Calculations on boron monoselenide (BSe) (R-3m) (at p = 3 GPa) with HSE06+D3 yield a theoretical Eg of 2.34 eV.
With HSE12s, we obtain for VNi2Te6 (C2/m) (at p = 6 GPa) a theoretical Eg of 0.00 eV.
Calculations on MnNi4Au (P-1) with HSE03 (remark: not the ground state) yield a theoretical Eg of 0.00 eV.
With GW (G0W0 from HSE06), we obtain for C12H24N2S2 (P-1) a theoretical Eg of 4.95 eV.
With PBEsol0, we obtain for ordered RbK0.5Na0.5CuAs (Pm) a theoretical Eg of 2.01 eV.
With HSE06 hybrid DFT, we obtain for CdPb4S5 (I4/mmm) (ε_[100] = +2%, uniaxial) a theoretical Eg of 1.19 eV.
Calculations on SnTeS4 (P2/m) (under +1.5% shear between [100] and [010]) with DD-PBE0 yield a theoretical Eg of 1.14 eV.
With evGW@r2SCAN, we obtain for Ag2TiCl6 (R-3) a theoretical Eg of 4.28 eV.
Calculations on In3B2SbAs4 (Imm2) with HSE06 hybrid DFT yield a theoretical Eg of 0.00 eV.
With r2SCAN meta-GGA, we obtain for SnPtS4 (P-4m2) (ε_[001] = +3%, uniaxial) a theoretical Eg of 1.60 eV.
With TASK, we obtain for HgScAlSe2Te2 (C2) a theoretical Eg of 1.60 eV.
With N12, we obtain for In8Al2P8BiSb (Pm) (fixed In8Al2As8BiSb cell) a theoretical Eg of 0.00 eV.
Calculations on Au3Cu3Sn2 (Pmmm) with HSE06 hybrid DFT yield a theoretical Eg of 0.00 eV.
Calculations on Cs2InBiBr6 (Fm-3m) with HSE06 hybrid DFT yield a theoretical Eg of 1.35 eV.
With HSE06 hybrid DFT, we obtain for ordered CsMg0.5Cd0.5AgS2 (C222) (fixed Cs2MgZnAg2S4 cell) a theoretical Eg of 3.17 eV.
With HSE06 hybrid DFT, we obtain for IrIn2BiO8 (Cmmm) ((001) biaxial strain, ε = -1.6%) a theoretical Eg of 1.38 eV.